Computed values

## GeIrTe [P21/c]
r2SCAN meta-GGA results
nearest neighbours (Ge–Ir): 2.44 Å
nearest neighbours (Ir–Te): 2.68 Å